Calculated properties

Calculations on an O atom (neighbours Ga at 1.86 Å (which has 4 O), Zn at 2.05 Å (5 O), Ga at 2.06 Å (3 O), In at 2.36 Å (5 O); 2.63 Å from the defect) at an O vacancy (charge 0; the missing O was bonded to 2 In, 1 Ga and 1 Zn; nearest metals Ga at 1.5 Å, Zn at 2.2 Å, In at 2.3 Å, In at 2.8 Å and Ga at 3.3 Å) in a-InGaZnO4 (cooling rate 270 K/ps) with HSE06 on r2SCAN geometries (remark: such values missed their lab check; a learned potential made the glass) yield a C_Q(¹⁷O) of 2.77 MHz and a quadrupole asymmetry parameter η of 0.64.